According to r2SCAN+rVV10//rev-vdW-DF2, decomposition of adsorbed Hf(NH2)I2 to adsorbed HfI2 and adsorbed NH2 on Hf/N-terminated HfN(100) (remark: the same calculation in rev-vdW-DF2 missed its lab check) has an activation barrier from the adsorbed reactant of 1.20 eV.

According to RPBE//rev-vdW-DF2, the H-transfer step from adsorbed CH3N(CH2)CH3 to the Co(0001) surface, CH3N(CH2)CH3* → CH3N(CH)CH3* + H* has an activation barrier from the adsorbed reactant of 0.65 eV.

According to r2SCAN+rVV10//rev-vdW-DF2, MoO2(NH3)Br* → MoO2Br* + NH3* on the Mo/N-terminated β-Mo2N(001) surface (remark: the same calculation in rev-vdW-DF2 missed its lab check) has an activation barrier from the adsorbed reactant of 0.70 eV.

According to optB88-vdW//rev-vdW-DF2, CH2OH* → CH2* + OH* on Si-terminated TaSi2(10-12) (remark: the same calculation in rev-vdW-DF2 missed its lab check) has an activation barrier from the adsorbed reactant of 0.75 eV.

At the rev-vdW-DF2 level, the reaction CH3CHCH2* → CH2CHCH2* + H* on Rh(111) precovered with 9.9 CO per nm² (1.01 nm² cell) (remark: this method missed its lab check on clean surfaces' barriers) shows an activation barrier from the adsorbed reactant of 0.30 eV, a reverse activation barrier from the separately adsorbed products of 0.49 eV and an energy of the transition state less that on the clean surface, both relative to the gas of 0.79 eV.

At the r2SCAN+rVV10//rev-vdW-DF2 level, decomposition of adsorbed Al(CH3)Br to adsorbed AlBr and adsorbed CH3 on Al/Sc-terminated Al3Sc(111) (remark: the same calculation in rev-vdW-DF2 missed its lab check) shows an activation barrier from the adsorbed reactant of 1.16 eV.

According to RPBE//rev-vdW-DF2, the reaction CH3NH* → CH2NH* + H* on Al-terminated γ-TiAl(110) has an activation barrier from the adsorbed reactant of 1.71 eV.

At the RPBE//rev-vdW-DF2 level, splitting of Ru(C2H5)(CO)2* into co-products Ru(C2H5)(CO)* and CO* on the (0001) face of ruthenium shows an activation barrier from the adsorbed reactant of 0.31 eV.